SrLa2Sn2 [No. 127], Sn-site Pb, on 1 of 12 sublattice sites
functional: vdW-DF-cx
density of states within about 0.4 eV of the Fermi energy: 0.810 states/eV per atom